Computed values

With PBEsol ΔSCF on r2SCAN geometries, we obtain for Se on O's site in InGaZnO4 (P2/m) (Ga and Zn ordered in rows, charge +4, on the O site with 1 Ga at 1.94 Å and 3 In at 2.21 to 2.23 Å, atom: O with 1 Se at 1.78 Å, 1 Zn at 2.11 Å and 2 In at 2.32 to 2.40 Å, 1.8 Å from the defect) (remark: such values missed their lab check) a core-level O 1s binding-energy shift (relative to the same site in the perfect crystal) of 2.58 eV and a core-level O 1s binding-energy shift (relative to the mean over O's sites in the perfect crystal) of 2.34 eV. Calculations on off-center C on Mo's site in Mo5Si3 (I4/mcm) (the 16k Mo site) with DFT-PBEsol (remark: not checked against measurements) yield a formation energy relative to that of C's most stable site (extreme Mo-rich limit, where a native defect costs no energy) of 2.65 eV, a formation energy relative to that of C's most stable site (extreme Si-rich limit, where a native defect costs no energy) of 0.83 eV and a formation energy relative to that of C's most stable site (chemical potentials midway between their two extremes) of 1.34 eV. Calculations on a single Cu adatom at an A step (with a square microfacet) of Pt(111) with r2SCAN+rVV10 (remark: the slab's magnetism may be an artefact) yield an energy at the step's foot relative to the terrace of -0.839 eV. Calculations on O-vacancy defect in an a-In-Zn-O film composition of In:Zn = 1:3 (atomic) (153-atom model no. 1) with HISS (remark: a learned potential made the glass; not checked against measurements) yield a transition level below conduction band (+2/0, between each charge's most stable site) of 0.13 eV. Calculations on interstitial Ni in cubic BAs (F-43m) (neutral, 1e20 defects/cm³) with PBEsol (partly with r2SCAN force constants) + T-matrix and Boltzmann transport (remark: the same calculation in r2SCAN missed its lab check) yield a lattice thermal conductivity at 300 K (with only the defect's force-constant change, as if it had no mass) of 175 W/(m K). With r2SCAN + spin-orbit coupling + Boltzmann transport with a constant mean free path, we obtain for Mg2Hg (Pnma) (r2SCAN structure, axes b < a < c) (remark: the same calculation in r2SCAN missed its lab check; the mean Hall coefficient's sign depends on the scattering that is assumed) an ordinary weak-field Hall coefficient at 295 K (negative if electron-like) (field along a) of 0.846 ×10⁻¹⁰ m³/C, an ordinary weak-field Hall coefficient at 295 K (negative if electron-like) (field along b) of -3.49 ×10⁻¹⁰ m³/C, an ordinary weak-field Hall coefficient at 295 K (negative if electron-like) (field along c) of 0.754 ×10⁻¹⁰ m³/C and an ordinary weak-field Hall coefficient at 295 K (negative if electron-like) (averaged over directions) of -0.630 ×10⁻¹⁰ m³/C. With B2GP-PLYP-D3(BJ)//ωB97X-D3(BJ), we obtain for the gas-phase dissociative ionization e⁻ + Sb(NMe2)2 → Sb(NMe2) + NMe2⁺ + 2 e⁻ (remark: not checked against measurements; a ground state's spin is unsure; the ion is taken intact, though it has a lower isomer) a thermochemical threshold energy at 0 K of 10.89 eV. Calculations on tetragonal (P42/nmc) HfO2 co-doped with 6.25 at.% Al and 6.25 at.% Nb (cation basis) (zero pressure, one Hf28Al2Nb2O64 SQS) with DFT (LDA) (remark: not checked against measurements; the tetragonal cell is distorted, and is tetragonal only on average; the atoms moved further after the cell was relaxed, which leaves some stress) yield a computed band gap (counting any defect levels) of 3.06 eV. Calculations on a vacancy of Ga next to interstitial H in wurtzite GaN (P63mc) (charge 0, spin 1, about Cs symmetry, nucleus: Ga with 4 N at 1.93 to 1.94 Å, 1.94 Å from the atom with the most spin, mean of 2 alike) with r2SCAN on HSE06 geometries yield a quadrupole coupling eQVzz/h of ⁶⁹Ga of 8.77 MHz and a net spin on the atom (in its Voronoi cell) of -0.003 electrons. With rev-vdW-DF2//r2SCAN+rVV10, we obtain for the reaction SiH4(g) + H* → SiH3* + H2(g) (exchange with a surface group; the molecule's Si atom gives one of its own H atoms to the leaving group, and takes the surface's) at a surface Si atom on H-covered Si(001)-2×1, strained by +1.5% in its plane (2.44 nm² cell) (remark: not checked against measurements) an adsorption energy before reaction (negative if bound) of -0.21 eV, a reaction energy (from the separated reactants to the separated products) of -0.21 eV, a reaction energy (from the separated reactants to the adsorbed products, before desorption) of -0.24 eV and a desorption energy of the gaseous product of 0.03 eV. Calculations on an O atom (neighbours In at 2.11 Å (which has 5 O), In at 2.23 Å (6 O), In at 2.25 Å (5 O), In at 2.42 Å (5 O); 2.62 Å from the defect) at an O vacancy (charge 0; the missing O was bonded to 3 In; nearest metals In at 1.8 Å, In at 1.8 Å, In at 3.0 Å, In at 3.2 Å and In at 3.5 Å) in amorphous In-Ga-Zn-O (In:Ga:Zn = 10:1:1) (convolved with a 1 eV broadening function, energies calibrated on the observed peak of ZnO) with LAK with a full core hole on r2SCAN geometries (remark: not checked against measurements; a learned potential made the glass) yield a peak cross-section of the O K-edge absorption (1st of 3 peaks) of 1.05 Mb, a peak cross-section of the O K-edge absorption (2nd of 3 peaks) of 0.69 Mb and a peak cross-section of the O K-edge absorption (3rd of 3 peaks) of 0.68 Mb. Calculations on thermal ALD of IrAl on Al/Ir-terminated IrAl(110) from IrH(PF3)4, then Al(CH3)3, then H2 (doses: 10 Pa for 2 s then 100 Pa for 10 s then 100 Pa for 10 s, with 5 s purges) with a mean-field microkinetic model on rev-vdW-DF2 (worse than guessing on published processes) (remark: this model missed its lab check; growth from the precursor alone may be false; the cycles deposit an excess of the co-reactant's metal, with solid Al4C3 favoured) yield a net Al growth per cycle (300 °C) of 3.1 atoms/nm² and a net Ir growth per cycle (300 °C) of 0.00 atoms/nm².